Calculated properties

We ran r2SCAN on r2SCAN+rVV10 geometries on a C atom (bonded to 3 H and C) of intact adsorbed acetic acid on hydroxylated (-111) surface of monoclinic HfO$_2$ (2.3 terminal OH/nm², 2.3 bridging OH/nm², 2.3 H$_2$O/nm²) (areal coverage of 0.76 per square nanometer) (remark: at best metastable, as a reacted form is lower) and found that its ground-state QTAIM charge of C is -0.01 e, its q$_{Bader}$(C) with the core hole (hole charge included) is -1.10 e and its core-hole-induced increase in the adsorbate's Bader electron count (overestimates CT) is 0.11. When a C atom (bonded to 3 H and O) of intact adsorbed MeOH on hydroxylated α-Al$_2$O$_3$(0001) (5.1 terminal OH/nm², 5.1 bridging OH/nm²) (areal coverage of 0.73 per square nanometer) is calculated with r2SCAN on r2SCAN+rVV10 geometries (remark: a bond of the surface opens), the ground-state QTAIM charge of C is 0.39 e, the q$_{Bader}$(C) with the core hole (hole charge included) is -0.60 e and the core-hole-induced increase in the adsorbate's Bader electron count (overestimates CT) is 0.13. We ran r2SCAN on r2SCAN+rVV10 geometries on a C atom (in C9H17N2O3Zr; bonded to H, 2 C and Zr; C-C 1.42 to 1.49 Å, C-Zr 2.43 Å; one of 2 alike) of the adsorbed product of the step O-Zr(C5H5)(NMe2)2* + O3 → O-Zr(NMe2)2(C5H5O3)* (earlier: ZrCp(NMe2)3 binds at O-H and loses NMe2 as HNMe2) on α-cristobalite SiO2(101) with 4.9 single silanols per nm² (coverage 0.61 per nm²) (remark: the product may have lower forms) and found that its ground-state QTAIM charge of C is -0.19 e, its q$_{Bader}$(C) with the core hole (hole charge included) is -1.26 e, its core-hole-induced increase in the adsorbate's Bader electron count (overestimates CT) is 0.09 and its peak-to-peak variation of the initial-state carbon 1s shift among like atoms is 0.32 eV. When a C atom (in C5H5Mg; bonded to H and 2 C, and to Si of the surface; one of 2 alike) of reacted MgCp2 (split into C5H5Mg (on N and Si) and C5H5 (on Si)) on clean β-Si$_3$N$_4$(0001) surface (areal coverage of 0.67 per square nanometer) is calculated with r2SCAN on r2SCAN+rVV10 geometries (remark: the surface is metastable, as it has a lower form; other products may be lower), the ground-state QTAIM charge of C is -0.61 e, the q$_{Bader}$(C) with the core hole (hole charge included) is -1.31 e, the core-hole-induced increase in the adsorbate's Bader electron count (overestimates CT) is 0.39 and the peak-to-peak variation of the initial-state carbon 1s shift among like atoms is 0.30 eV.